Computed values

| crystal | case | method | remark | A_iso(²⁵Mg) [MHz] | ²⁵Mg axial hyperfine parameter b (A∥ = a + 2b) [MHz] |
|---|---|---|---|---|---|
| rock-salt MgO | substitutional Pt on the Mg site, charge +1, spin 1/2, about D4h symmetry, nucleus: Mg with 6 O at 2.07 to 2.15 Å, 3.01 Å from the atom with the most spin, mean of 8 alike | HSE06 | the isotropic part lacks core polarization | 0.65 | -0.12 |